| Formula | Method | Remark | Result |
|---|---|---|---|
| cubic PbS(111) covered by monoclinic Bi₂Se₃O₁₀(100) | r2SCAN+rVV10 | - | work of separation per unit area 0.24 J/m²; shortest film–substrate distance 2.98 Å; interface dipole Δ 0.64 eV |
| tetragonal Sr₃SiO₅(101) covered by cubic HfO₂(111) | r2SCAN+rVV10 | - | work of separation per unit area 1.77 J/m²; shortest film–substrate distance 1.97 Å; interface dipole Δ 1.39 eV |
| cubic Ca₃BiN(110) covered by cubic Ge(110) | r2SCAN+rVV10 | - | work of separation per unit area 1.31 J/m²; shortest film–substrate distance 1.92 Å; interface dipole Δ 3.04 eV |
| stack of two LaTe₃ monolayers | r2SCAN+rVV10 | - | kn 46.3 GPa/nm; tangential stiffness 12.3 GPa/nm; vertical separation Δz from the lower layer's top atom to the upper layer's bottom atom 3.771 Å |
| BaSr gate electrode on SiO₂ | r2SCAN with HSE06 band edges | a learned potential made the glass; doubtful | φBp 6.355 eV |
| CuPd(110) on RuO2(100) (rutile structure) | r2SCAN+rVV10 | - | interface separation energy 1.68 J/m²; effective work of adhesion min(W_sep, 2γ_metal) 1.68 J/m²; Young's contact angle 98 deg; vertical distance across the interface 1.54 Å |
| cubic AlAs(110) covered by face-centered cubic Ag(110) | r2SCAN+rVV10 | this method failed a lab check: work of separation | work of separation per unit area 1.21 J/m² |
| Re(0001)/Ta-terminated ε-TaN-structured TaN(0001) interface | r2SCAN+rVV10 | - | interface separation energy 6.04 J/m²; effective work of adhesion min(W_sep, 2γ_metal) 6.04 J/m²; Young's contact angle 28 deg; vertical distance across the interface 2.11 Å |
| rhombohedral CuInO₂(112̄0) covered by tetragonal YSi₂(001) | r2SCAN+rVV10 | this method failed a lab check: work of separation | work of separation per unit area 1.55 J/m² |
| tetragonal HfO₂(001) covered by δ-Ni₂Si(100) | r2SCAN+rVV10 | this method failed a lab check: work of separation | work of separation per unit area 1.58 J/m² |
| film of cubic YPt₃(110) on orthorhombic La₂TiO₅(100) | r2SCAN+rVV10 with HSE06 band edges | this method failed a lab check: a barrier's change between two metals on one substrate | φBn 1.38 eV; φBp 3.72 eV |
| PbFCl-type BaHBr(001) with an orthorhombic Mg₂SiO₄(100) overlayer | r2SCAN+rVV10 with HSE06 band edges | - | valence band discontinuity ΔEv (positive if higher in Mg₂SiO₄) -1.21 eV; conduction band discontinuity ΔEc (positive if higher in Mg₂SiO₄) 1.49 eV |
| junction between In₀.₅₆₂₅Ga₀.₄₃₇₅As and In₀.₅₆₂₅Al₀.₄₃₇₅As grown on In₀.₅₆₂₅Al₀.₄₃₇₅As(001) | HSE06 + SOC | - | conduction band discontinuity ΔEc (positive if higher in In₀.₅₆₂₅Al₀.₄₃₇₅As) 0.457 eV; valence band discontinuity ΔEv (positive if higher in In₀.₅₆₂₅Ga₀.₄₃₇₅As) 0.243 eV; calculated bandgap of In₀.₅₆₂₅Ga₀.₄₃₇₅As 0.586 eV; calculated bandgap of In₀.₅₆₂₅Al₀.₄₃₇₅As 1.286 eV |
| crystalline VN gate electrode on ZrO₂, with 4.5 O/nm² at the interface | r²SCAN | a learned potential made the glass; this method failed its lab check | Φm,eff 4.987 eV |
| Re(0001)/CaF₂(111) interface | r2SCAN+rVV10 with HSE06 band edges | - | φBn 3.71 eV |
| orthorhombic CaAg(001) covered by body-centered tetragonal In(101) | r2SCAN+rVV10 | - | work of separation per unit area 1.59 J/m²; shortest film–substrate distance 2.80 Å; work function of In minus that of CaAg 0.76 eV |